Q: What does r2SCAN+rVV10 give for Pb2Mg5Se7 in C2/m?
A: The magnetic moment is 0.0 μB per atom.

Task: estimate the r2SCAN result for Co7Ge in Im-3m.
Answer: magnetic moment 1.6 μB per atom

Task: estimate the PBE result for vanadium monosulfide (VS) in P6_3mc.
Answer: magnetic moment 0.0 μB per atom

Task: estimate the PBEsol result for LaNi2Ge2 in I4/mmm.
Answer: magnetic moment 0.0 μB per atom